We ran r2SCAN meta-GGA on a (101)-oriented MnCoGa surface in I4mm, no. 107 (Co termination above Ga and, on the other side, Mn termination above Ga) and found that its average surface energy is 1.91 J m-2 and its azimuthally averaged mean surface stress (tensile > 0) is 2.0 N/m.
We ran r2SCAN+rVV10 on a (110)-oriented AgAlTeS surface in Cc, no. 9 (Ag termination above Te and, on the other side, Te termination above Al) and found that its average surface energy is 0.48 J m-2 and its azimuthally averaged mean surface stress (tensile > 0) is 0.6 N/m.